{"compound": "interstitial O near the interfaces of SiO2 on 4H-SiC(0001) and (000-1)", "system": "0.4 Å into the amorphous SiO2 from interface 2, the C face, (000-1), of 4H-SiC against SiO2, bonded to 1 C + 1 Si at charge +1, bonded to 3 Si at charge -2", "method": "HSE", "remark": "one site in one model; one charge is only metastable; this method missed its lab check; includes rebonding", "optical charge-transition level from charge +1 to 0, relative to the 4H-SiC VBM [eV]": 0.76, "E_relax after vertical transition (+1 → 0) [eV]": 1.87, "total mass-weighted displacement, +1/0 [amu^½ Å]": 15.3}